First-principles data

Y$_{3}$Sb$_{2}$Te (P-3m1)
functional: GGA-PBEsol
lowest zone-center optical phonon frequency (negative if imaginary): 82.92 cm-1

Ge13C (I-4m2)
functional: PET-OMat-S (machine-learned potential)
lowest zone-center optical phonon frequency (negative if imaginary): 47.69 cm-1

Fe$_{3}$Pd$_{4}$ (R3)
functional: EAM (force field)
lowest zone-center optical phonon frequency (negative if imaginary): 112.6 cm-1

NiAg$_{5}$ (Cmmm)
functional: GGA-PBEsol
lowest zone-center optical phonon frequency (negative if imaginary): 99.68 cm-1